DFT results

Task: estimate the HSE06 on r2SCAN geometries result for an In atom (bonded to 6 O; 2.68 Å from the defect) at interstitial H (charge -1; as a hydroxyl; nearest metals Zn at 2.2 Å, Zn at 2.4 Å, In at 2.6 Å, In at 2.6 Å and In at 2.7 Å) in non-crystalline In-Zn oxide of metal composition In:Zn = 1:1 (remark: such values missed their lab check, which had only other elements; a learned potential made the glass; metals trap two of the electrons, and in HSE06 such forms are almost never as stable as charge +1; includes a lasting rearrangement of the glass).
Answer: quadrupole coupling C_Q of ¹¹⁵In 231 MHz

Q: What does LAK on r2SCAN geometries give for an In atom (bonded to 5 O at 2.09 to 2.41 Å) in amorphous In2O3 (a-In2O3) (quenched, defect-free, sample ID 2) (remark: such values missed their lab check, which had only other elements; a learned potential made the glass; the sign means little, as η is near 1)?
A: The quadrupole coupling C_Q of ¹¹⁵In is 156 MHz.

Q: What does DFT-r2SCAN give for an In atom (bonded to 5 O; 3.82 Å from the defect) at interstitial H (charge -1; as H on metal; nearest metals Zn at 1.6 Å, Ga at 1.9 Å, Zn at 2.7 Å, Zn at 3.0 Å and Zn at 3.6 Å) in amorphous InGaZnO4 (a-InGaZnO4) (remark: such values missed their lab check, which had only other elements; a learned potential made the glass; usually not the lowest form at this charge)?
A: The quadrupole coupling C_Q of ¹¹⁵In is 194 MHz and the field-gradient asymmetry η is 0.24.

Q: What does HSE06 on r2SCAN geometries give for an In atom (bonded to 5 O; 3.73 Å from the defect) at an O vacancy holding one H (charge +1; as H on metal; the missing O was bonded to 2 In and 2 Ga; nearest metals Ga at 1.8 Å, Ga at 2.0 Å, In at 2.3 Å, In at 2.4 Å and Ga at 3.4 Å) in amorphous multicomponent oxide with In, Ga and Zn cations in a mole ratio of 4:1:1 (remark: such values missed their lab check, which had only other elements; a learned potential made the glass)?
A: The quadrupole coupling C_Q of ¹¹⁵In is -232 MHz.

Task: estimate the LAK on r2SCAN geometries result for an In atom (neighbours O at 2.07, 2.11, 2.11, 2.19 and 2.25 Å; nearest metal In at 3.16 Å; 2.31 Å from the defect) at an O vacancy (charge +2; the missing O was bonded to 3 In; nearest metals In at 2.2 Å, In at 2.3 Å, In at 2.3 Å, In at 3.6 Å and In at 3.6 Å) in non-crystalline In-Ga oxide of metal composition In:Ga = 3:1 (remark: such values missed their lab check, which had only other elements; a learned potential made the glass).
Answer: quadrupole coupling C_Q of ¹¹⁵In -174 MHz and field-gradient asymmetry η 0.68

Q: What does DFT-r2SCAN give for an In atom (bonded to 6 O at 2.10 to 2.46 Å) in amorphous multicomponent oxide with In, Ga and Zn cations in a mole ratio of 4:2:3 (quenched, defect-free, sample ID 2) (remark: such values missed their lab check, which had only other elements; a learned potential made the glass)?
A: The quadrupole coupling C_Q of ¹¹⁵In is -206 MHz and the field-gradient asymmetry η is 0.64.

Q: What does DFT-r2SCAN give for an In atom (bonded to 5 O; 3.89 Å from the defect) at an O vacancy holding one H (charge +1; as H on metal; the missing O was bonded to 3 In and 1 Zn; nearest metals Zn at 1.8 Å, In at 2.1 Å, In at 2.3 Å, In at 2.6 Å and In at 3.4 Å) in non-crystalline In-Zn oxide of metal composition In:Zn = 2:1 (remark: such values missed their lab check, which had only other elements; a learned potential made the glass)?
A: The quadrupole coupling C_Q of ¹¹⁵In is -180 MHz and the field-gradient asymmetry η is 0.07.

Q: What does DFT-r2SCAN give for an In atom (bonded to 5 O; 3.72 Å from the defect) at an O vacancy (charge +2; the missing O was bonded to 4 In; nearest metals In at 2.2 Å, In at 2.5 Å, In at 2.6 Å, In at 2.6 Å and In at 3.7 Å) in amorphous multicomponent oxide with In, Ga and Zn cations in a mole ratio of 10:1:1 (remark: such values missed their lab check, which had only other elements; a learned potential made the glass)?
A: The quadrupole coupling C_Q of ¹¹⁵In is 224 MHz and the field-gradient asymmetry η is 0.37.

Task: estimate the HSE06 on r2SCAN geometries result for an In atom (bonded to 5 O; to 6 O without the defect; 2.29 Å from the defect) at an O vacancy (charge +2; the missing O was bonded to 2 In and 2 Zn; nearest metals Zn at 1.8 Å, Zn at 2.1 Å, In at 2.3 Å, In at 2.7 Å and Ga at 3.3 Å) in amorphous multicomponent oxide with In, Ga and Zn cations in a mole ratio of 2:1:1 (remark: such values missed their lab check, which had only other elements; a learned potential made the glass; includes a lasting rearrangement of the glass).
Answer: quadrupole coupling C_Q of ¹¹⁵In 207 MHz

Task: estimate the r2SCAN with semicore states result for an In atom (bonded to 5 O at 2.08 to 2.21 Å) in amorphous multicomponent oxide with In, Ga and Zn cations in a mole ratio of 1:3:2 (quenched, defect-free, sample ID 7) (remark: such values missed their lab check, which had only other elements; a learned potential made the glass).
Answer: quadrupole coupling C_Q of ¹¹⁵In 279 MHz

Q: What does HSE06 on r2SCAN geometries give for an In atom (bonded to 6 O; 2.63 Å from the defect) at interstitial H (charge +1; as a hydroxyl; nearest metals In at 2.6 Å, In at 2.6 Å, In at 2.7 Å, In at 2.8 Å and Zn at 3.5 Å) in amorphous multicomponent oxide with In, Ga and Zn cations in a mole ratio of 5:1:6 (remark: such values missed their lab check, which had only other elements; a learned potential made the glass; includes a lasting rearrangement of the glass)?
A: The quadrupole coupling C_Q of ¹¹⁵In is -207 MHz.

Task: estimate the HSE06 on r2SCAN geometries result for an In atom (bonded to 6 O; 2.80 Å from the defect) at interstitial H (charge +1; as a hydroxyl; nearest metals In at 2.4 Å, In at 2.5 Å, In at 2.6 Å, In at 2.8 Å and In at 3.3 Å) in non-crystalline In-Zn oxide of metal composition In:Zn = 5:1 (remark: such values missed their lab check, which had only other elements; a learned potential made the glass).
Answer: quadrupole coupling C_Q of ¹¹⁵In 260 MHz

Task: estimate the HSE06 on r2SCAN geometries result for an In atom (bonded to 5 O and 1 H; to 5 O without the defect; 1.83 Å from the defect) at interstitial H (charge -1; as H on metal; nearest metals Zn at 1.8 Å, In at 1.8 Å, Ga at 2.5 Å, Ga at 3.1 Å and In at 3.2 Å) in amorphous multicomponent oxide with In, Ga and Zn cations in a mole ratio of 2:2:1 (remark: such values missed their lab check, which had only other elements; a learned potential made the glass; usually not the lowest form at this charge).
Answer: quadrupole coupling C_Q of ¹¹⁵In 248 MHz

Task: estimate the HSE06 on r2SCAN geometries result for an In atom (bonded to 6 O; 3.30 Å from the defect) at interstitial H (charge +1; as a hydroxyl; nearest metals Zn at 2.5 Å, In at 2.6 Å, Ga at 2.7 Å, In at 2.8 Å and Zn at 2.9 Å) in amorphous multicomponent oxide with In, Ga and Zn cations in a mole ratio of 1:1:4 (remark: such values missed their lab check, which had only other elements; a learned potential made the glass; the sign means little, as η is near 1).
Answer: quadrupole coupling C_Q of ¹¹⁵In 116 MHz

Q: What does LAK on r2SCAN geometries give for an In atom (bonded to 6 O; to 5 O without the defect; 3.85 Å from the defect) at an O vacancy holding one H (charge +1; as H on metal; the missing O was bonded to 1 In and 3 Zn; nearest metals Zn at 1.9 Å, Zn at 2.0 Å, In at 2.3 Å, Zn at 2.4 Å and Zn at 3.1 Å) in non-crystalline In-Zn oxide of metal composition In:Zn = 1:3 (remark: such values missed their lab check, which had only other elements; a learned potential made the glass)?
A: The quadrupole coupling C_Q of ¹¹⁵In is 265 MHz.

Task: estimate the LAK on r2SCAN geometries result for an In atom (bonded to 6 O; 3.94 Å from the defect) at an O vacancy (charge +2; the missing O was bonded to 3 In and 1 Zn; nearest metals In at 2.3 Å, In at 2.3 Å, Zn at 2.6 Å, In at 2.6 Å and In at 3.7 Å) in amorphous In-Ga-Zn oxide (In:Ga:Zn = 5:1:3) (remark: such values missed their lab check, which had only other elements; a learned potential made the glass).
Answer: quadrupole coupling C_Q of ¹¹⁵In 199 MHz

Task: estimate the DFT-r2SCAN result for an In atom (bonded to 5 O at 2.07 to 2.28 Å) in amorphous multicomponent oxide with In, Ga and Zn cations in a mole ratio of 3:1:2 (quenched, defect-free, sample ID 1) (remark: such values missed their lab check, which had only other elements; a learned potential made the glass).
Answer: quadrupole coupling C_Q of ¹¹⁵In 94 MHz and field-gradient asymmetry η 0.56

Task: estimate the HSE06 on r2SCAN geometries result for an In atom (bonded to 5 O; 3.74 Å from the defect) at interstitial H (charge -1; as H on metal; nearest metals Zn at 1.6 Å, Zn at 1.7 Å, In at 2.6 Å, In at 2.7 Å and In at 3.5 Å) in amorphous In-Ga-Zn oxide (In:Ga:Zn = 3:1:1) (remark: such values missed their lab check, which had only other elements; a learned potential made the glass; usually not the lowest form at this charge; includes a lasting rearrangement of the glass).
Answer: quadrupole coupling C_Q of ¹¹⁵In -286 MHz

Task: estimate the HSE06 on r2SCAN geometries result for an In atom (bonded to 5 O; 3.93 Å from the defect) at an O vacancy holding one H (charge +1; as H on metal; the missing O was bonded to 1 Ga and 2 Zn; nearest metals Ga at 1.8 Å, Zn at 1.9 Å, Zn at 2.3 Å, Zn at 2.6 Å and Ga at 3.3 Å) in amorphous multicomponent oxide with In, Ga and Zn cations in a mole ratio of 1:3:6 (remark: such values missed their lab check, which had only other elements; a learned potential made the glass).
Answer: quadrupole coupling C_Q of ¹¹⁵In 170 MHz

Q: What does LAK on r2SCAN geometries give for an In atom (bonded to 5 O; 3.85 Å from the defect) at an O vacancy holding one H (charge +1; as H on metal; the missing O was bonded to 1 In, 2 Ga and 1 Zn; nearest metals Ga at 1.8 Å, Ga at 2.1 Å, In at 2.2 Å, Zn at 2.4 Å and Zn at 3.6 Å) in amorphous multicomponent oxide with In, Ga and Zn cations in a mole ratio of 1:2:1 (remark: such values missed their lab check, which had only other elements; a learned potential made the glass)?
A: The quadrupole coupling C_Q of ¹¹⁵In is 240 MHz.

Q: What does HSE06 on r2SCAN geometries give for an In atom (bonded to 5 O; 2.83 Å from the defect) at an O vacancy holding two H (charge +2; as one H on metal and a hydroxyl; the missing O was bonded to 1 In, 1 Ga and 2 Zn; nearest metals Zn at 1.8 Å, Zn at 2.0 Å, Ga at 2.2 Å, In at 2.9 Å and Zn at 3.3 Å) in amorphous multicomponent oxide with In, Ga and Zn cations in a mole ratio of 2:1:2 (remark: such values missed their lab check, which had only other elements; a learned potential made the glass)?
A: The quadrupole coupling C_Q of ¹¹⁵In is 232 MHz.

Task: estimate the LAK on r2SCAN geometries result for an In atom (bonded to 6 O; 3.05 Å from the defect) at interstitial H (charge -1; as a hydroxyl; nearest metals Ga at 2.4 Å, Ga at 2.5 Å, Ga at 2.5 Å, Ga at 2.8 Å and In at 2.9 Å) in non-crystalline In-Ga oxide of metal composition In:Ga = 1:1 (remark: such values missed their lab check, which had only other elements; a learned potential made the glass; it may ionize in a larger cell; metals trap two of the electrons, and in HSE06 such forms are almost never as stable as charge +1; includes a lasting rearrangement of the glass).
Answer: quadrupole coupling C_Q of ¹¹⁵In -249 MHz

Task: estimate the LAK on r2SCAN geometries result for an In atom (bonded to 4 O; to 5 O without the defect; 3.18 Å from the defect) at an O vacancy holding two H (charge +2; as one H on metal and a hydroxyl; the missing O was bonded to 1 In and 3 Ga; nearest metals Ga at 1.9 Å, Ga at 2.2 Å, Ga at 2.3 Å, In at 2.5 Å and Ga at 3.6 Å) in amorphous In-Ga oxide (In:Ga = 1:5) (remark: such values missed their lab check, which had only other elements; a learned potential made the glass).
Answer: quadrupole coupling C_Q of ¹¹⁵In 154 MHz

Task: estimate the DFT-r2SCAN result for an In atom (bonded to 5 O; 2.63 Å from the defect) at an O vacancy (charge +2; the missing O was bonded to 4 In; nearest metals In at 2.4 Å, In at 2.6 Å, In at 2.6 Å, In at 2.7 Å and Ga at 3.8 Å) in amorphous multicomponent oxide with In, Ga and Zn cations in a mole ratio of 3:2:1 (remark: such values missed their lab check, which had only other elements; a learned potential made the glass).
Answer: quadrupole coupling C_Q of ¹¹⁵In -337 MHz and field-gradient asymmetry η 0.47